Compound  Symmetry  Functional  Result
Hf4IrBi2  No. 140  r2SCAN meta-GGA  Bi quadrupolar coupling magnitude 198 MHz; frequency of the uppermost Bi NQR line 32.7 MHz
Tl2CaThSe4  No. 10  r2SCAN+rVV10  Th quadrupolar coupling magnitude 997 MHz; frequency of the uppermost Th NQR line 265 MHz
Na4LaSc3Se8  No. 166  r2SCAN meta-GGA  Sc quadrupolar coupling magnitude 3.51 MHz; frequency of the uppermost Sc NQR line 0.672 MHz
Sc4PdInGa2  No. 166  r2SCAN meta-GGA  In quadrupolar coupling magnitude 46.8 MHz; frequency of the uppermost In NQR line 7.79 MHz; EFG Vzz (Ga) 0.84 ×10²¹ V/m²; EFG asymmetry parameter η at the Ga site 0.00; Ga quadrupolar coupling magnitude 3.46 MHz; frequency of the uppermost Ga NQR line 1.73 MHz
SrRu4B4  P42/n  r2SCAN meta-GGA  Ru quadrupolar coupling magnitude 106 MHz; frequency of the uppermost Ru NQR line 30.8 MHz; EFG Vzz (B) 1.36 ×10²¹ V/m²; EFG asymmetry parameter η at the B site 0.43; B quadrupolar coupling magnitude 1.34 MHz; frequency of the uppermost B NQR line 0.690 MHz
Sc2Mn3Ge  No. 40  r2SCAN meta-GGA  Ge quadrupolar coupling magnitude 18.4 MHz; frequency of the uppermost Ge NQR line 3.05 MHz
Na2MnP5O15  No. 11  r2SCAN+U  Mn quadrupolar coupling magnitude 31.2 MHz; frequency of the uppermost Mn NQR line 9.26 MHz
SrNiZnGa  No. 160  r2SCAN meta-GGA  Ni quadrupolar coupling magnitude 15.3 MHz; frequency of the uppermost Ni NQR line 7.67 MHz; EFG Vzz (Zn) 8.84 ×10²¹ V/m²; EFG asymmetry parameter η at the Zn site 0.00; Zn quadrupolar coupling magnitude 26.1 MHz; frequency of the uppermost Zn NQR line 7.82 MHz